Computed values

Ca<sub>2</sub>In<sub>3</sub>MgZn<sub>4</sub> (C222) by DFT-HSE06 (remark: doubtful) → enthalpy of mixing ΔH<sub>mix</sub> from the I4/mmm end members CaMg<sub>2</sub>Zn<sub>2</sub> and CaIn<sub>2</sub>Zn<sub>2</sub> -19.31 meV atom⁻¹